DFT results

When Rb2VCl5F [I4mm] is calculated with r2SCAN+U+rVV10 shifted to the HSE06 gap, the refractive index at 589 nm (across c) is 1.86 and the refractive index at 589 nm (along c) is 1.91.
When niobium oxide trifluoride [Immm, #71] is calculated with r2SCAN+rVV10 shifted to the HSE06 gap, the refractive index at 589 nm (along a) is 2.36, the refractive index at 589 nm (along b) is 1.65 and the refractive index at 589 nm (along c) is 1.87.
We ran r2SCAN shifted to the HSE06 gap+SOC on BiSbSr₂Zn [Cmc2₁, #36] and found that its refractive index at 589 nm (along a) is 4.08, its refractive index at 589 nm (along b) is 4.19 and its refractive index at 589 nm (along c) is 4.42.
We ran r2SCAN+U shifted to the HSE06 gap on F₆FeFrMn [Imma, #74] and found that its refractive index at 589 nm (along a) is 1.73, its refractive index at 589 nm (along b) is 1.61 and its refractive index at 589 nm (along c) is 1.87.
When C₁₈H₁₆N₂O₆ [P-1, #2] is calculated with r2SCAN+rVV10 shifted to the HSE06 gap, the refractive index at 589 nm (at 21° from c) is 1.54, the refractive index at 589 nm (nearly perpendicular to the bc plane) is 1.87 and the refractive index at 589 nm (at 32° from b) is 2.09.
We ran r2SCAN+U shifted to the HSE06 gap on F₆SrV₂ [P-31m, #162] and found that its refractive index at 589 nm (across c) is 1.51 and its refractive index at 589 nm (along c) is 1.49.
When sodium cerium double molybdate [I-4, #82] is calculated with r2SCAN+U shifted to the HSE06 gap, the refractive index at 589 nm (across c) is 2.10 and the refractive index at 589 nm (along c) is 2.05.
We ran r2SCAN+rVV10 shifted to the HSE06 gap on C₁₀H₉BrRu [P2₁/m, #11] and found that its refractive index at 589 nm (along b) is 1.80, its refractive index at 589 nm (nearly perpendicular to the bc plane) is 1.88 and its refractive index at 589 nm (at 5° from c) is 2.08.
When In₂Se₄Sn [P-42m, #111] is calculated with r2SCAN+rVV10 shifted to the HSE06 gap, the refractive index at 589 nm (across c) is 3.05 and the refractive index at 589 nm (along c) is 4.40.
We ran r2SCAN+rVV10 shifted to the HSE06 gap on Br₂H₂U [C2/m, #12] and found that its refractive index at 589 nm (nearly perpendicular to the ab plane) is 2.24, its refractive index at 589 nm (along b) is 2.49 and its refractive index at 589 nm (at 7° from a) is 2.53.
When AcNaO₄Sr₂ [P2/m, #10] is calculated with r2SCAN shifted to the HSE06 gap, the refractive index at 589 nm (at 33° from a) is 1.85, the refractive index at 589 nm (along b) is 1.88 and the refractive index at 589 nm (at 15° from c) is 1.89.
When Br₄Cl₂Fr₂Se [I4/mmm, #139] is calculated with r2SCAN+rVV10 shifted to the HSE06 gap, the refractive index at 589 nm (across c) is 2.51 and the refractive index at 589 nm (along c) is 2.19.